First-principles data

At the r2SCAN level, the (100) surface of MnNi2 in I41/amd shows a WF of 4.4 eV.
At the r²SCAN+rVV10 with HSE06 band edges level, orthorhombic LaYO3(100) on a tetragonal BaCu2O2(001) substrate, fit 2 shows a valence band step from BaCu2O2 to LaYO3 of -1.65 eV and a conduction band step from BaCu2O2 to LaYO3 of 2.12 eV.
At the r²SCAN+rVV10 level, the chalcopyrite AgAlTe2(110)/orthorhombic Zn2SnO4(010) [spinel (110)] interface shows an ideal work of separation of 1.64 J/m^2, a minimum interfacial distance of 1.73 angstrom and an interface dipole barrier of 0.410 eV.
At the a dielectric-dependent hybrid + SOC level, β-(Al0.125Ga0.875)2O3/β-Ga2O3 (substrate: β-Al0.5In0.25Ga1.25O3(−201)) shows a conduction band step from β-(Al0.125Ga0.875)2O3 to β-Ga2O3 of -0.170 eV, a calculated band gap Eg of β-(Al0.125Ga0.875)2O3 of 5.14 eV and a calculated band gap Eg of β-Ga2O3 of 4.98 eV.
According to r²SCAN+rVV10, the cubic ScPt3(110)/monoclinic BaTi2O5(10-1) interface (remark: this method failed a lab check: work of separation) has an ideal work of separation of 1.66 J/m^2.
According to r²SCAN+rVV10, Ba(110)/LaScO3(100) (orthorhombic perovskite type) (remark: this method failed a lab check: a work of adhesion's change between two substrates) has an ideal work of separation of 0.880 J/m^2, a work of adhesion (lesser of the work of separation and twice the metal surface energy) of 0.798 J/m^2 and a wetting angle of 0 deg.
According to r²SCAN+rVV10 with HSE06 band edges, cubic PbSe(110) on a tetragonal CuGaSe2(101) substrate has a valence band step from CuGaSe2 to PbSe of 0.00722 eV and a conduction band step from CuGaSe2 to PbSe of -1.05 eV.
At the r²SCAN+rVV10 with HSE06 band edges level, monolayer ZrS2 on W(100) (remark: the sheet didn't stay whole; this method failed a lab check: a barrier's change between two contacts, against spectra) shows an n-SBH of 0.563 eV and a p-SBH of 1.42 eV.
At the r²SCAN+rVV10 with HSE06 band edges level, F-43m ZnSe(110) on P213 RuSi(110) shows a valence band step from RuSi to ZnSe of -1.00 eV and a conduction band step from RuSi to ZnSe of 0.644 eV.
According to r²SCAN+rVV10, the delafossite PtCoO2(01-12)/hexagonal AlB2(10-11) interface, fit 2 has an ideal work of separation of 2.48 J/m^2, a minimum interfacial distance of 1.47 angstrom and a contact potential Vc of 0.529 eV.
At the r2SCAN level, trigonal Al2TbGe2 in P-3m1 shows an E_f of -0.5 eV per atom.
At the r²SCAN+rVV10 with HSE06 band edges level, Fm-3m LaSe(100) on P63/m Si3N4(10-10) (remark: this method failed a lab check: a barrier's change between two metals on one substrate) shows an n-SBH of 3.07 eV and a p-SBH of 2.72 eV.